Calculated properties

otherwise saturated H/Si(001)-(2×1) surface, reaction SnCl2(g) → SnCl2* (addition to dangling bonds; the Sn atom bridges the two sites) at the two atoms of one dimer (bare Si and bare Si), 2.36 nm² supercell by r2SCAN+rVV10 (remark: one of the step's bonds has already formed) => ZPE contribution to the adsorption energy of the intact reactant 0.02 eV
α-cristobalite SiO2(101) with 4.9 F per nm², ligand transfer F* + AlCl(CH3)2 → Cl* + AlF(CH3)2, which hands Cl to a top Si atom (originally bonded to 3 O and 1 F), 1.63 nm² cell by r2SCAN+rVV10 => ZPVE correction to the adsorption energy before reaction 0.03 eV, zero-point vibrational energy correction to the overall reaction energy, separated reactants to separated products -0.02 eV
β-Si<sub>3</sub>N<sub>4</sub>(0001) terminated with 6.0 NH<sub>2</sub>/nm² and 6.0 NH/nm², etch step (*N)SiF3 + NH3(g) → *NH + SiF3(NH2)(g) (NH3 breaking the last Si-N back bond; once the site has reacted with 2 HF), 1.50 nm² surface cell by r2SCAN+rVV10 => ZPVE correction to the adsorption energy before reaction 0.09 eV, zero-point vibrational energy correction to the overall reaction energy, separated reactants to separated products 0.03 eV
otherwise clean GaN(10-10), reaction AlCl3(g) + NH2* → NH(AlCl2)* + HCl(g) (exchange with a surface group; the two bonds swap partners) at a surface Ga atom, a neighbouring N bears H, 1.32 nm² cell by r2SCAN+rVV10 => change in zero-point energy on adsorption, before reaction 0.09 eV, zero-point vibrational energy (ZPVE) correction to the reaction energy between separated reactants and separated products -0.10 eV